Crystal & Space group & Case & Functional & Remark & Result & lab value \\
\hline
Ba2 Nb2 O7 & No. 63 & gap: own, wavelength: 589, thickness: 500 & DFT (r2SCAN) & - & computed optical absorption edge minus bandgap 0.46 eV; computed Kane energy at the minimum direct band gap 0.03 eV; refractive index n (λ = 589 nm) 2.20; refractive-index anisotropy at 589 nm 0.104 & - \\
orthorhombic dibarium silicate & No. 62 & gap: HSE06, wavelength: 589, thickness: 500 & an independent-particle absorption spectrum (r2SCAN, shifted to HSE06's gap) & - & computed optical absorption edge minus bandgap 0.28 eV; refractive index n (λ = 589 nm) 1.82; refractive-index anisotropy at 589 nm 0.024 & refractive index = 1.81 (at 589 nm, least principal value) \\
AgIn2AsTe2 & Cc & - & an independent-particle absorption spectrum (r2SCAN, shifted to HSE06's gap) & - & computed optical absorption edge minus bandgap 0.11 eV; refractive-index anisotropy at 589 nm 0.250; refractive index n (λ = 589 nm) 3.72 & - \\
sodium indium double tungstate & No. 13 & gap: HSE06, wavelength: 589, thickness: 500 & an independent-particle absorption spectrum (r2SCAN, shifted to HSE06's gap) & - & computed optical absorption edge minus bandgap 0.05 eV; refractive index n (λ = 589 nm) 2.11; refractive-index anisotropy at 589 nm 0.064 & - \\
copper(II) metavanadate & No. 2 & gap: HSE06, wavelength: 193, thickness: 500 & an independent-particle absorption spectrum (r2SCAN, shifted to HSE06's gap) & - & computed optical absorption edge minus bandgap 0.35 eV; refractive index n (λ = 193 nm) 2.46; refractive-index anisotropy at 193 nm 1.177 & - \\
monoclinic LuAM & - & gap: HSE06, wavelength: 589, thickness: 500 & an independent-particle absorption spectrum (r2SCAN, shifted to HSE06's gap) & - & computed optical absorption edge minus bandgap 0.06 eV; refractive index n (λ = 589 nm) 1.86; refractive-index anisotropy at 589 nm 0.022 & - \\
Na1 Nd5 Se8 & No. 82 & - & an independent-particle absorption spectrum (r2SCAN, shifted to HSE06's gap) & 4f levels left out & computed optical absorption edge minus bandgap 0.24 eV; refractive-index anisotropy at 589 nm 0.020; refractive index n (λ = 589 nm) 3.14 & - \\
cesium metazirconate & No. 63 & gap: HSE06, wavelength: 589, thickness: 500 & an independent-particle absorption spectrum (r2SCAN, shifted to HSE06's gap) & - & computed optical absorption edge minus bandgap 0.14 eV; refractive index n (λ = 589 nm) 1.85; refractive-index anisotropy at 589 nm 0.057 & - \\